Computed values

[LAK on r2SCAN geometries] amorphous InGaZnO4, O atom (bonded to 2 In, 1 Ga and 1 Zn; 3.81 Å from the defect) at interstitial H (charge +1; as a hydroxyl; nearest metals Zn at 2.2 Å, Zn at 2.4 Å, In at 2.5 Å, Ga at 2.7 Å and Ga at 2.8 Å) (remark: such values missed their lab check; a learned potential made the glass): ¹⁷O quadrupolar coupling constant C_Q = 2.22 MHz
[rev-vdW-DF2] OH-terminated amorphous SiO2 (4.1 OH nm⁻²), band of the antisymmetric C-H stretch of CH3 bonded to Si (4 modes per cell) at the reacting site after the step O-H* + SiMe3(NMe2) → O-SiMe2(NMe2)* + CH4, 1.5 nm² cell (remark: one small patch, and a learned potential made the glass; the product may have lower forms): avg. bond length (stretching bonds) = 1.102 Å
[HISS] monoclinic HfO2 (P21/c, monoclinic), Mn at the Hf position (Mn_Hf), net spin 4 μB at charge -1 and 5 μB at charge -2 (remark: this method missed its lab check): (-1/-2) double acceptor level above the valence band = 3.21 eV, (-1/-2) double acceptor level below the conduction band = 3.37 eV
[rev-vdW-DF2] antiparallel bilayer of MoSe2 on WSe2 in AbA AcA stacking, sites lettered from the bottom, anions in capitals, strained to a common lattice (remark: not checked against measurements): Δφ (electrostatic potential in vacuum, above minus below) = -20.2 mV